{"compound": "single interstitial Co atom in a-SrTiO3", "system": "charge 0, mean over cells' lowest sites", "method": "r²SCAN", "remark": "a learned potential made the glass", "Bader charge of Co [e]": 0.54, "net spin moment [μB]": 1}
{"compound": "addition channel of the gas-phase WOCl4 + H2S reaction leading to W(OH)(SH)Cl4", "method": "PW6B95-D3(BJ)//ωB97X-D3(BJ)", "remark": "not checked against measurements", "activation enthalpy at 298 K (from separated reactants, singlet path) [kJ/mol]": 101.2}
{"compound": "an intermediate of the gas-phase ligand exchange Ni(CH2CHCH2)2 + SiH3N(CH3)2 → Ni(CH2CHCH2)(N(CH3)2) + SiH3CH2CHCH2", "system": "singlet, with both the old and the new bonds", "method": "ωB97X-D3(BJ)", "entropy at 298 K and 1 bar relative to the separated reactants [J/(mol K)]": -197.8, "total Hirshfeld charge on the first reactant's atoms [e]": 0.24}
{"compound": "alpha-quartz SiO2", "space_group": "P3_221", "system": "Ga_Si-Ga_Si complex, charge -1, spin 1/2, about C1 symmetry, nucleus: Ga with 4 O at 1.78 to 1.90 Å, part of the defect, 1.9 Å from the atom with the most spin", "method": "HSE", "remark": "the isotropic part lacks core polarization", "principal ⁶⁹Ga hyperfine value (smallest in size) [MHz]": -76.5, "principal ⁶⁹Ga hyperfine value (middle in size) [MHz]": -80.5, "principal ⁶⁹Ga hyperfine value (largest in size) [MHz]": -82.5}
{"compound": "SiGe", "space_group": "F-43m", "system": "recoiling Si atom, bonded to 4 Ge, 144-atom cell at 0 K, kicked along [-1 0.15 0.55], 46° from pointing at a bonded neighbour, on a line that passes 1.1 Å from the Ge atom 4.5 Å ahead, one trajectory after a recoil of 29.7 eV", "method": "r²SCAN molecular dynamics", "distance of the struck atom from its site (at 413.19 fs) [Å]": 1.38, "distance of the struck atom from its site (at 618.84 fs) [Å]": 2.50, "distance of the struck atom from its site (at 929.35 fs) [Å]": 2.97, "distance of the struck atom from its site (at 1396.23 fs) [Å]": 1.62}
{"compound": "wurtzite AlN", "space_group": "P6_3mc", "system": "C_N-Mg_Al complex, charge 0, spin 1, about Cs symmetry", "method": "PBEsol on HSE06 geometries", "remark": "such values missed their lab check; the ground state is unsure; not corrected for spin contamination", "zero-field splitting D (spin-spin part only) [MHz]": 12678, "size of the zero-field splitting E (spin-spin part only) [MHz]": 169}
{"compound": "TaN", "space_group": "P-6m2", "system": "Mn_i", "method": "r²SCAN", "remark": "not checked against measurements", "solution energy (against bulk Mn) [eV]": 8.13}
{"compound": "adsorbate-free TiN(100)", "system": "ordered monolayer of the thiol C11H22S (R-SH → RS* + ½ H2, R = undec-10-enyl)", "method": "rev-vdW-DF2", "remark": "this kind of calculation missed its lab check", "packing density with the lowest energy per molecule (out of 3.2, 3.74 and 4.48) [molecules/nm²]": 3.20}
{"compound": "ScF3(100), fivefold site", "system": "reaction Sc* + 3 F* + CH3CN(g) → Sc vacancy + ScF3(CH3CN)(g) at a top Sc atom (originally bonded to 5 F), 1.62 nm² cell", "method": "HSE06-D3(BJ)//r²SCAN+rVV10", "remark": "not checked against measurements; includes a rearrangement of the surface; the vacancy's form may be peculiar to r2SCAN+rVV10", "overall reaction energy per atom removed [eV]": 4.56}
{"compound": "layered hexagonal (held flat) AlN with Mg on 8.33% of the cation sites and Si on 8.33% of the cation sites", "system": "clamped to the wurtzite phase's (0001) plane at +2% biaxial strain, one quasi-random Al40Mg4Si4N48 cell", "method": "r²SCAN+rVV10", "remark": "not checked against measurements", "lattice constant a [Å]": 3.171, "lattice constant c [Å]": 4.297}
{"compound": "TaC", "space_group": "Fm-3m", "system": "Y dissolved, rich limits set by the pure elements or spontaneous vacancies, ignoring other compounds", "method": "PBEsol on r²SCAN geometries", "remark": "the same calculation in r2SCAN missed its lab check", "equilibrium activation energy of diffusion by Ta vacancies, from its most stable site (Ta-rich) [eV]": 8.93, "equilibrium activation energy of diffusion by Ta vacancies, from its most stable site (C-rich) [eV]": 8.50}
{"compound": "reduced-density amorphous InGaZnO4 (ρ = 5.53 g cm⁻³)", "system": "Ga atom (bonded to 4 O; 3.96 Å from the defect) at an O vacancy holding two H (charge 0; as two H on metals; the missing O was bonded to 3 In and 1 Ga; nearest metals Ga at 1.9 Å, In at 2.3 Å, In at 2.4 Å, In at 2.8 Å and Zn at 3.3 Å)", "method": "LAK on r²SCAN geometries", "remark": "such values missed their lab check; a learned potential made the glass; includes a lasting rearrangement of the glass", "quadrupole coupling C_Q of ⁷¹Ga [MHz]": 10.9}
{"compound": "w-ZnO with 8.33% Sc and 4.17% compensating vacancies on the cation sublattice", "system": "stress-free, one quasi-random Zn42Sc4O48 cell, single domain", "method": "GGA-PBEsol", "remark": "the same calculation in r2SCAN+rVV10 missed its lab check; functionals disagree widely", "piezoelectric constant d33 [pm/V]": 52.0, "piezoelectric constant d33,f of a clamped film (along c) [pm/V]": 26.20}
{"compound": "reaction Hf(cyclo[C(CH2)CHCHCHCH])(MeCp)* → Hf(MeCp)* + cyclo[C(CH2)CHCHCHCH]* on Si-terminated HfSi(210) (axes b < c < a)", "method": "r²SCAN+rVV10//rev-vdW-DF2", "remark": "this method puts whole depositions too far uphill; an adsorbate's ring lies on the surface, and has nearly left its metal", "reaction energy (each species adsorbed separately) [eV]": 0.45}
{"compound": "dissociation of adsorbed SiH3Cl into SiH3* and Cl* on the Ni/Si-terminated (111) surface of NiSi at a Cl precoverage of 6.9 nm⁻²", "system": "1.16 nm² cell", "method": "rev-vdW-DF2", "remark": "this method missed its lab check on clean surfaces' barriers; the surface itself rearranges; the layer rearranges into a higher form than its reference, and a lower one may exist; the clean surface was searched harder than the layer; DFT didn't follow the whole path; it binds differently on the clean surface", "energy of the transition state less that on the clean surface, both relative to the gas [eV]": 1.04}
{"compound": "shorted metal-ferroelectric-metal structure of Pca2_1 Hf0.5Zr0.5O2(001) with W(110) as top and bottom electrodes", "system": "8 cation planes thick, ordered alloy, bcc W strained to fit the film, abrupt single-domain model, polarization counted from cubic fluorite, with 1/2 F added for each outermost cation at its top interface, polarized toward the top interface", "method": "LDA on r²SCAN+rVV10 geometries", "remark": "not checked against measurements", "out-of-plane electric field in the film (negative if it opposes the polarization) [MV/cm]": 2.9}
{"compound": "HfZrO4", "space_group": "Pc", "system": "C_O, on the O site with 2 Hf + 2 Zr neighbours at a mean 2.19 Å, net spin 1 μB at charge -1 and 0 μB at charge -2", "method": "r²SCAN", "remark": "one charge is never the lowest (negative U); such barriers missed their lab check, and real ones can be far lower", "classical capture barrier from the configuration-coordinate curves (electron capture at charge -1) [eV]": 0.44, "Marcus capture barrier (electron capture at charge -1) [eV]": 0.44}
{"compound": "hydroxylated bixbyite Y2O3(111), with 3.1 bridging OH per nm²", "system": "reaction O-H* + Si2Cl6 → O-Si(SiCl3)Cl2* + HCl (first ligand exchange; SiCl3 = trichlorosilyl), 1.94 nm² cell", "method": "r²SCAN+rVV10", "remark": "other bonds change too", "zero-point correction to the reaction energy (from the separated reactants to the separated products) [eV]": -0.08}
{"compound": "Ti5Si3", "space_group": "P6_3/mcm", "system": "In_Si", "method": "optB86b-vdW on r²SCAN geometries", "remark": "not checked against measurements", "solution energy (against bulk In and bulk Si) [eV]": 2.28}
{"compound": "IrCl3* scission to IrCl2* + Cl* on Si-terminated IrSi (011) (axis convention b < a < c) precovered by 7.6 Si nm⁻²", "system": "1.57 nm² cell", "method": "RPBE//rev-vdW-DF2", "remark": "an adsorbed state may be short-lived; it may split as it lands; no saddle, as the path falls straight to the products; the top lies below the separated reactants or products", "energy of the proposed path's top above the adsorbed reactant [eV]": -0.15}
{"compound": "gaseous GaCl2(iPr-amd)⁻", "system": "doublet, anion of: dichloro(N,N'-diisopropylacetamidinato)gallium", "method": "ωB97X-D3(BJ)", "highest Hirshfeld spin population on one Cl atom": 0.13, "Hirshfeld spin population on the N,N'-diisopropylacetamidinato ligand": 0.16}
{"compound": "bare C54-TiSi2(001)", "system": "C atom (bonded to H, 2 C and Hf, and to Ti of the surface) of intact adsorbed HfCp(NMe2)3, coverage 0.64 per nm²", "method": "PBEsol ΔSCF on r²SCAN+rVV10 geometries", "remark": "its lab check passed, but had no case like this; the thin slab distorts; the surface is metastable, as it has a lower form; partly dissociated, with a bond stretched by over 18%; at best metastable, as a reacted form is lower", "core-level C 1s binding energy (from the Fermi level, calibrated to one measured line) [eV]": 284.49}
{"compound": "the reaction C2H4* → 2 CH2* on Si-terminated PtSi(011) (axes b < a < c) precovered with 15.8 Si per nm²", "system": "1.58 nm² cell", "method": "r²SCAN+rVV10//rev-vdW-DF2", "remark": "the same calculation in rev-vdW-DF2 missed its lab check on clean surfaces' barriers; the surface itself rearranges; the layer rearranges into a higher form than its reference, and a lower one may exist; the barrier may be too high, as the path starts above the reactants' lowest state; the search may have missed a lower arrangement of the layer", "activation barrier from the adsorbed reactant [eV]": 2.62}
{"compound": "rocksalt MgO", "system": "N_O-v_O complex, charge +2, spin 1/2, about C2 symmetry, nucleus: Mg with 5 O at 2.08 to 2.13 Å and 1 N at 2.22 Å, 2.22 Å from the atom with the most spin, mean of 2 alike", "method": "DD-PBE0 on HSE06 geometries", "remark": "the isotropic part lacks core polarization", "isotropic ²⁵Mg hyperfine coupling a [MHz]": 2.61, "axial ²⁵Mg hyperfine coupling b (A∥ = a + 2b) [MHz]": -0.18}